First-principles data

Zr6NbRh2 (C2/m) by r²SCAN -> ratio of absorption cross-section to particle volume for a small sphere suspended in water at wavelengths of 400 to 700 nm 13 μm²/μm³, ratio of absorption cross-section to particle volume for a small sphere suspended in water at wavelengths of 700 to 1350 nm 3.9 μm²/μm³
CaCeF6 (Fm-3m, no. 225) by r2SCAN + SOC -> bandgap (r2SCAN, SOC included) 3.42 eV